Simulation summary

At the r2SCAN+rVV10 level, an MFM capacitor of wurtzite-structure Al0.67Sc0.33N (0001) on W(110) and under Al(111), with the electrodes shorted (8 cation planes thick, ordered alloy with zigzag chains of the rarer cation, bcc W and fcc Al strained to fit the film, abrupt single-domain model) (remark: not checked against measurements) shows a lower principal strain of the bottom electrode to fit the film (positive if tensile) of -4.7 %, a higher principal strain of the bottom electrode to fit the film (positive if tensile) of 3.2 %, a lower principal strain of the top electrode to fit the film (positive if tensile) of 0.0 % and a higher principal strain of the top electrode to fit the film (positive if tensile) of 0.5 %.
According to r2SCAN+rVV10, a shorted capacitor of wurtzite Al0.67Sc0.33N (0001) on Pt(111) and under Pd(111) (8 cation planes thick, ordered alloy with zigzag chains of the rarer cation, fcc Pt and fcc Pd strained to fit the film, abrupt single-domain model) (remark: not checked against measurements) has a lower principal strain of the bottom electrode to fit the film (positive if tensile) of 1.3 %, a higher principal strain of the bottom electrode to fit the film (positive if tensile) of 1.8 %, a lower principal strain of the top electrode to fit the film (positive if tensile) of 2.2 % and a higher principal strain of the top electrode to fit the film (positive if tensile) of 2.7 %.